Task: estimate the r²SCAN result for the orthorhombic La$_2$MgO$_4$(010) surface (space group Cmce) (terminated by O over La, from the bulk band edges).
Answer: valence band maximum below the vacuum level 4.51 eV